DFT results

BaSrCoMnO5 (#47) / LDA+U (remark: doubtful: it includes the strain energy of another functional's geometry) / energy of mixing ΔE_mix (reference states: Sr2CoMnO5 and Ba2CoMnO5, both in space group P4/mmm): -30.15 meV per atom